Computed values

Formula & Space group & System & Functional & Remark & Result \\
\hline
4H-SiC(0001) covered with H & - & reaction H* → H(g) (desorption of a radical) at a surface Si atom, A = 0.98 nm² per surface cell & ωB97M-V//r2SCAN+rVV10 & not checked against measurements & desorption energy 4.18 eV \\
gaseous tBuNHNH2⁺ & - & doublet, cation of: tert-butylhydrazine & ωB97X-D3(BJ) & - & Hirshfeld ρ$_{spin}$(C not bonded to H) 0.02; spin population (Hirshfeld) of the NH moiety 0.50; spin population (Hirshfeld) of the NH$_2$ moiety 0.42 \\
unsupported (100) nanosheet comprising 6 cationic layers of m-Hf$_{0.5}$Zr$_{0.5}$O$_2$ (P21/c) & - & cations ordered in alternating Hf and Zr planes, 3 H$_2$O per surface, in-plane cell area 27 Å² & HSE06 on r2SCAN+rVV10 geometries & this method missed its lab check; some molecules are loosely bound and turn easily; sensitive to the arrangement of H; the k-mesh can miss a band edge & ionization energy from the bulk VBM averaged over both surfaces 7.30 eV \\
aqueous conversion of [Co(C2H7NO)(OH)(H2O)3]⁺ (octahedral, quartet, ligand bound by 1 alcohol OH and 1 amine N, protonated at coordinated alcohol O) to [Co(C2H7NO)(OH)(H2O)2]⁺ (trigonal bipyramidal, quartet, ligand bound by 1 alcohol OH and 1 amine N, protonated at coordinated alcohol O) & - & balanced by liquid water; ligand, in any protonation state: ethanolamine & PBE0-D3(BJ)/SMD//B3LYP-D4 with no outer waters & not checked against measurements & standard Gibbs energy change at 25 °C -4.5 kJ mol⁻¹ \\
a-InGaZnO$_4$ (cooling rate 3 K/ps) & - & O atom (bonded to 2 In and 2 Zn; 2.73 Å from the defect) at interstitial H (charge -1; as H on metal; nearest metals Zn at 1.6 Å, Zn at 1.8 Å, Ga at 3.0 Å, Zn at 3.4 Å and Zn at 3.4 Å) & LAK on r2SCAN geometries & such values missed their lab check; a learned potential made the glass; usually not the lowest form at this charge; includes a lasting rearrangement of the glass & C_Q(¹⁷O) 3.27 MHz \\
SiH$_3$Cl_ad → SiH$_3$_ad + Cl_ad on RhSi(011) (MnP-type, Si-terminated, axes b < a < c) & - & - & optB88-vdW//rev-vdW-DF2 & not checked against measurements & reaction energy at infinite separation of the adsorbed species -1.12 eV \\
F⁺ fragment ion production via e⁻ + TaH$_2$F$_3$ → TaH$_2$F$_2$ + F⁺ + 2e⁻ in the gas phase & - & - & PBE0-D3(BJ)//ωB97X-D3(BJ) & not checked against measurements & thermochemical threshold at 0 K 23.11 eV \\
initially clean Pt(111) after adsorption of 11.2 Br atoms per nm² & - & removal of one surface atom as PtBr2(g), surface area of 0.80 nm² per cell & rev-vdW-DF2//r2SCAN+rVV10 & not checked against measurements; a rebuilt layer, which a real surface needn't reach; an upper bound; r2SCAN+rVV10's magnetism here may be an artefact & ΔE$_{removal}$ at the most favorable site found, with any ligands drawn from the surface 2.47 eV \\
β-Si$_3$N$_4$(0001) with surface densities of 6.0 nm⁻² for NH$_2$ and 6.0 nm⁻² for NH & - & band of the C-H stretch of CH3 bonded to N (mixed with the symmetric C-H stretch of CH3 bonded to N; the 3rd highest in wavenumber of 3 such; 2 modes per cell) at the reacting site after the step N-H* + HfCp(NMe2)3 → N-Hf(C5H5)(NMe2)2* + HNMe2, in-plane cell area of 1.5 nm² & rev-vdW-DF2 & not checked against measurements; the product may have lower forms & IR intensity per cell with the field normal to the surface 31 km/mol \\
wurtzite AlN with Zr on 18.8% of the cation sites and compensating vacancies on 6.25% of the cation sites & - & stress-free, one quasi-random Al36Zr9N48 cell & DFT-PBEsol & the same calculation in r2SCAN+rVV10 missed its lab check & k_t² 11.3 % \\
O-covered CoSi$_2$(110) surface with Co/Si termination (atomic O adlayer) & - & in-plane cell area 1.21 nm² & optB88-vdW//rev-vdW-DF2 & not checked against measurements; the surface itself rearranges & mean energy of formation per adsorbate from O$_2$(g) at 9.9 per nm² -3.75 eV \\
aluminum & Fm-3m, #225 & (111) cleavage with P replacing Al atoms at the fracture plane, P areal density 3.63 nm⁻², i.e. 1 per 4 in-plane primitive cells, uncharged cell, interlayer spacing 2.30 Å at the cut & RPBE on rescaled r2SCAN geometries & the same calculation in r2SCAN missed its lab check & change in relaxed cleavage energy per phosphorus atom (energy of segregation from the crystal to the cleaved surface, negative means embrittlement) -0.84 eV; relative change in relaxed W$_{sep}$ vs. the pure crystal -31.2 % \\
hydroxylated anatase TiO2(001), with 4.7 terminal OH per nm² & - & surface O atom (bonded to 2 Ti, and to Ti of the adsorbate; 0.9 Å below the adsorbate-free surface's top heavy atom) beside the adsorbed product of the step O-H* + TiCl4 → O-TiCl3* + HCl, coverage 0.78 per nm² & r2SCAN ΔSCF on r2SCAN+rVV10 geometries & its lab check passed, but had no case like this; the real surface's full reconstruction is left out; the product may have lower forms & O 1s binding energy (referenced to the vacuum level of the adsorbate-free surface, calibrated to one measured line) 535.71 eV; oxygen 1s core-electron binding energy shift (ΔCEBE) from the same level in the substrate 0.06 eV; O 1s XPS shift due to initial-state effects, measured from the substrate's own peak -0.08 eV; O 1s core-level shift from the substrate line (final-state part only) 0.14 eV \\
the gas-phase dissociative ionization e⁻ + TiHF → TiF + H⁺ + 2 e⁻ & - & - & B2GP-PLYP-D3(BJ)//ωB97X-D3(BJ) & not checked against measurements & thermochemical threshold at 0 K 16.33 eV \\
amorphous indium-zinc oxide (1:3 In:Zn) & - & In atom (bonded to 6 O; 3.58 Å from the defect) at an O vacancy holding one H (charge +1; as H on metal; the missing O was bonded to 1 In and 3 Zn; nearest metals In at 1.9 Å, Zn at 2.0 Å, Zn at 2.0 Å, Zn at 2.3 Å and Zn at 3.4 Å) & DFT-r2SCAN & not checked against measurements; a learned potential made the glass; includes a lasting rearrangement of the glass; without the cell's charged background, about 0.2 eV higher per unit of positive charge; with the core hole its sign may differ & In 1s binding energy shift in the initial-state approximation, relative to the In mean in the pristine film 0.15 eV; initial-state chemical shift of the In 1s XPS binding energy from the same atom's defect-free value -0.03 eV \\
near-interface V_O at Si(001)/SiO$_2$, interface model 2 & - & 2.5 Å from interface 1 in a-SiO$_2$, coordinated by 2 Si & DFT-r2SCAN & one site in one model; the same calculation in HSE06 missed its lab check & effective U for charge state +1 -1.61 eV \\